{"formula": "trigonal strontium calcium scandium oxide SrCa2Sc6O12", "sg": "P-3", "xc": "DD-r2SCANH with spin-orbit coupling", "computed band-gap energy [eV]": 5.60}
{"formula": "K2RuONBr5", "sg": "Pnma", "xc": "HSE06", "computed band-gap energy [eV]": 3.11}
{"formula": "cubic strontium zirconium tin oxide Sr24ZrSn3O32", "sg": "Pm-3m", "xc": "r2SCANh", "computed band-gap energy [eV]": 4.00}
{"formula": "gurimite (barium orthovanadate)", "xc": "HSE06 with spin-orbit coupling", "computed band-gap energy [eV]": 5.37, "experiment": "optical gap = 4.0 eV (rhombohedral, fundamental absorption boundary, optical absorption)"}
{"formula": "palmierite-type Ba3Nb2O8", "sg": "R-3m", "xc": "DD-r2SCANH with spin-orbit coupling", "computed band-gap energy [eV]": 7.52}
{"formula": "rhombohedral aluminum arsenite", "sg": "R-3", "xc": "G0W0 with spin-orbit coupling", "computed band-gap energy [eV]": 6.69}
{"formula": "PbC2O4", "sg": "C2/c", "xc": "DD-RSH-CAM with spin-orbit coupling", "computed band-gap energy [eV]": 5.84}
{"formula": "orthorhombic K2ZnGe2O6", "sg": "C2221", "xc": "r2SCAN", "computed band-gap energy [eV]": 3.60}
{"formula": "triclinic Pr12Si5Se28", "sg": "P1", "xc": "HSE06", "remark": "4f levels left out", "computed band-gap energy [eV]": 1.64}
{"formula": "tetragonal copper mercury gallium telluride CuHg2GaTe4", "sg": "I-42m", "xc": "HSE06+D3", "computed band-gap energy [eV]": 0.77}
{"formula": "orthorhombic thulium titanium oxide Tm2TiO5", "sg": "Pnma", "case": "start: r²SCAN", "xc": "GW (G0W0@r2SCAN)", "remark": "4f levels left out", "computed band-gap energy [eV]": 5.84}
{"formula": "AgBi7Ge8Te20", "sg": "P1", "xc": "HSE06", "computed band-gap energy [eV]": 0.00}